Computed values

Calculations on a Ga atom (bonded to 4 O; 3.76 Å from the defect) at an O vacancy holding one H (charge +1; as H on metal; the missing O was bonded to 2 In, 1 Ga and 1 Zn; nearest metals In at 2.1 Å, Zn at 2.2 Å, Ga at 2.2 Å, In at 2.8 Å and Ga at 3.3 Å) in melt-quenched amorphous InGaZnO4 (quench rate 3 K/ps) with r2SCAN (remark: such values missed their lab check; a learned potential made the glass; includes a lasting rearrangement of the glass) yield a quadrupole coupling C_Q of ⁷¹Ga of -15.4 MHz and a field-gradient asymmetry η of 0.73.